Na5LuW4O16 (C2/m); HSE06; theoretical band-gap energy 4.18 eV
tetragonal SrMg$_{3}$O$_{4}$ (strontium magnesium oxide) (I-42m); HSE06; theoretical band-gap energy 4.59 eV